Calculated properties

We ran r2SCAN+rVV10 on Ir4SnBi12 (space group Im-3) and found that its nearest neighbours (Ir–Bi) is 2.72 Å and its nearest neighbours (Sn–Bi) is 3.58 Å. When CdBeS2 (space group P-4m2) is calculated with DFT (r2SCAN), the nearest neighbours (Be–S) is 2.16 Å and the nearest neighbours (Cd–S) is 2.51 Å. When Pb3(B3O7)(NO3) (space group Pnma) is calculated with DFT (r2SCAN), the nearest neighbours (N–O) is 1.25 Å, the nearest neighbours (B–O) is 1.36 Å and the nearest neighbours (Pb–O) is 2.29 Å. When Mg5Au3 (space group I4/mcm) is calculated with DFT (r2SCAN), the nearest neighbours (Au–Au) is 2.67 Å, the nearest neighbours (Mg–Mg) is 2.67 Å and the nearest neighbours (Mg–Au) is 2.76 Å. We ran DFT (r2SCAN) on ZrRuPt2 (space group P4/mmm) and found that its nearest neighbours (Pt–Pt) is 2.78 Å and its nearest neighbours (Zr–Ru) is 2.78 Å. We ran DFT (r2SCAN) on ordered Sr0.5Ca0.5Pd2 (space group F-43m) and found that its nearest neighbours (Pd–Pd) is 2.74 Å, its nearest neighbours (Ca–Pd) is 3.22 Å and its nearest neighbours (Sr–Pd) is 3.22 Å. We ran DFT (r2SCAN) on Sr2LaGa11O20 (space group Cm) and found that its nearest neighbours (Ga–O) is 1.81 Å, its nearest neighbours (La–O) is 2.33 Å and its nearest neighbours (Sr–O) is 2.44 Å. When YAcPuO6 (space group P-31c) is calculated with DFT (r2SCAN), the nearest neighbours (Pu–O) is 2.07 Å, the nearest neighbours (Y–O) is 2.26 Å and the nearest neighbours (Ac–O) is 2.56 Å. When Ta4InC3 (space group P63/mmc) is calculated with DFT (r2SCAN), the nearest neighbours (Ta–C) is 2.16 Å and the nearest neighbours (Ta–In) is 3.04 Å. When FrBa2Zn2F9 (space group R3m) is calculated with DFT (r2SCAN), the nearest neighbours (Zn–F) is 1.96 Å, the nearest neighbours (Ba–F) is 2.74 Å and the nearest neighbours (Fr–F) is 2.97 Å. We ran DFT (r2SCAN) on CaWO4 (space group I41/amd) and found that its nearest neighbours (W–O) is 1.78 Å and its nearest neighbours (Ca–O) is 2.35 Å. When YAuIn (space group P63/mmc) is calculated with DFT (r2SCAN), the nearest neighbours (Y–Au) is 2.91 Å and the nearest neighbours (In–In) is 3.11 Å. We ran DFT (r2SCAN) on RbCuBeSe2 (space group Cmme) and found that its nearest neighbours (Be–Se) is 2.28 Å, its nearest neighbours (Cu–Se) is 2.28 Å and its nearest neighbours (Rb–Se) is 3.54 Å. We ran DFT (r2SCAN) on Nb2ZnC (space group P63/mmc) and found that its nearest neighbours (Nb–C) is 2.18 Å and its nearest neighbours (Nb–Zn) is 2.85 Å. We ran DFT (r2SCAN) on Ca2Pd2Al (space group Immm) and found that its nearest neighbours (Pd–Al) is 2.52 Å and its nearest neighbours (Ca–Pd) is 3.09 Å. We ran DFT (r2SCAN) on Ba3SrRhO6 (space group R-3c) and found that its nearest neighbours (Rh–O) is 2.06 Å, its nearest neighbours (Sr–O) is 2.47 Å and its nearest neighbours (Ba–O) is 2.73 Å. We ran DFT (r2SCAN) on Ca5Rh2Ag (space group I4/mcm) and found that its nearest neighbours (Rh–Rh) is 2.70 Å, its nearest neighbours (Ca–Rh) is 2.96 Å and its nearest neighbours (Ca–Ag) is 3.32 Å. When ordered Ba2GeTe2.5Se1.5 (space group P1) is calculated with r2SCAN+rVV10, the nearest neighbours (Ge–Se) is 2.35 Å, the nearest neighbours (Ge–Te) is 2.56 Å and the nearest neighbours (Ba–Se) is 3.28 Å. When FeAmTeO6 (space group P-31c) is calculated with r2SCAN+U, the nearest neighbours (Te–O) is 1.93 Å, the nearest neighbours (Fe–O) is 2.03 Å and the nearest neighbours (Am–O) is 2.39 Å. We ran DFT (r2SCAN) on La2Co3CuAs4 (space group P-4m2) and found that its nearest neighbours (Co–As) is 2.35 Å, its nearest neighbours (Cu–As) is 2.52 Å and its nearest neighbours (La–As) is 3.15 Å. When CsTa2S4 (space group Pnnm) is calculated with r2SCAN+rVV10, the nearest neighbours (Ta–S) is 2.45 Å and the nearest neighbours (Cs–S) is 3.39 Å. When TiMnRuSn (space group I-4m2) is calculated with DFT (r2SCAN), the nearest neighbours (Mn–Sn) is 2.74 Å, the nearest neighbours (Ti–Mn) is 2.74 Å and the nearest neighbours (Ti–Ru) is 2.74 Å. We ran DFT (r2SCAN) on TlAlSi3O8 (space group P-1) and found that its nearest neighbours (Si–O) is 1.59 Å, its nearest neighbours (Al–O) is 1.74 Å and its nearest neighbours (Tl–O) is 2.92 Å. When YMnF7 (space group P21/c) is calculated with r2SCAN+U, the nearest neighbours (Mn–F) is 1.80 Å and the nearest neighbours (Y–F) is 2.16 Å. We ran r2SCAN+rVV10 on Cs2Rb3NaCl6 (space group C2/m) and found that its nearest neighbours (Na–Cl) is 2.96 Å, its nearest neighbours (Rb–Cl) is 3.18 Å and its nearest neighbours (Cs–Cl) is 3.37 Å. We ran r2SCAN+rVV10 on BaSrMgBi2 (space group Cmc21) and found that its nearest neighbours (Mg–Bi) is 2.93 Å, its nearest neighbours (Sr–Bi) is 3.33 Å and its nearest neighbours (Ba–Bi) is 3.54 Å. We ran DFT (r2SCAN) on Cs2TlYF6 (space group Fm-3m) and found that its nearest neighbours (Y–F) is 2.16 Å, its nearest neighbours (Tl–F) is 2.66 Å and its nearest neighbours (Cs–F) is 3.42 Å. When RbFeRu2O8 (space group C2/m) is calculated with r2SCAN+U, the nearest neighbours (Ru–O) is 1.72 Å, the nearest neighbours (Fe–O) is 1.96 Å and the nearest neighbours (Rb–O) is 2.96 Å. We ran DFT (r2SCAN) on HfZr2Ni4Bi2Sb2 (space group I-42m) and found that its nearest neighbours (Ni–Sb) is 2.58 Å, its nearest neighbours (Zr–Ni) is 2.59 Å, its nearest neighbours (Hf–Ni) is 2.61 Å and its nearest neighbours (Ni–Bi) is 2.70 Å. When U(PO4)F (space group Pnma) is calculated with r2SCAN+U, the nearest neighbours (P–O) is 1.52 Å, the nearest neighbours (U–O) is 2.25 Å and the nearest neighbours (U–F) is 2.27 Å. When Tl3CrS3 (space group P21/m) is calculated with r2SCAN+rVV10, the nearest neighbours (Cr–S) is 2.40 Å and the nearest neighbours (Tl–S) is 2.84 Å. We ran DFT (r2SCAN) on MnPt15In4 (space group P4/mmm) and found that its nearest neighbours (Mn–Pt) is 2.76 Å, its nearest neighbours (Pt–Pt) is 2.76 Å and its nearest neighbours (Pt–In) is 2.83 Å.